Calculated properties

## V2TaNbO8 [C2/m], -1.5% biaxial strain in the (100) plane
LDA results
density of electronic states g(E) within roughly 0.4 eV on either side of the Fermi level: 0.567 states/eV per atom
DOS spin polarization near E<sub>F</sub>: 60.27 %
maximum local spin moment: 1.371 μB
ΔE vs. the undeformed cell: 3.677 meV atom⁻¹
mean in-plane stress σ<sub>∥</sub> (positive = tensile): -3.605 GPa